According to r²SCAN, CuPd [Pm-3m] (in shear on (110) along [1-11], other stresses relaxed) (remark: past the first instability in r2SCAN) has an interatomic distance of the Cu-Cu neighbours stretched most by the load at 12.2% strain in shear of 3.250 Å and an interatomic distance of the Cu-Cu neighbours stretched most by the load at 14% strain in shear of 3.304 Å.

At the r²SCAN level, the substitutionally Mn-doped Σ5 (210)[001] symmetric tilt GB in fcc Cu (GB area per Mn atom 0.14 nm², pulled perpendicular to the GB at 0 K with Poisson contraction suppressed, GBs spaced 12 Å apart in a 30-site bicrystal of minimum transverse size 3.6 Å, strain referred to the length L_0 of the pure bicrystal) shows a most-stretched Cu–Cu bond length at peak stress of 3.07 Å, a largest free-volume sphere radius at peak stress, measured to the nearest nucleus of 2.3 Å and a max. lateral slip, neighbouring atoms, at peak stress of 0.1 Å.